DFT results

[r²SCAN + T-matrix and Boltzmann transport] c-BN, B-site Zr (ZrB), neutral, 1 unpaired electron, 1e20 defects/cm³, 300 K, relaxation-time approximation (remark: this method missed its lab check; leaves out scattering by the defect's spin or reorientation; the force constants are rough): vibrational frequency below which modes carry 50% of the phonon heat flux = 12 THz, phonon mean free path at 50% cumulative thermal conductivity = 74 nm
[HSE06 (partly with r²SCAN force constants) + T-matrix and Boltzmann transport] ZnTe (F-43m), Zn-site Mg (MgZn), neutral, 1e20 defects/cm³, 300 K, relaxation-time approximation (remark: the same calculation in r2SCAN missed its lab check; the change in the bonds probably reaches beyond the atoms calculated): vibrational frequency below which modes carry 50% of the phonon heat flux = 0.96 THz, phonon mean free path at 50% cumulative thermal conductivity = 410 nm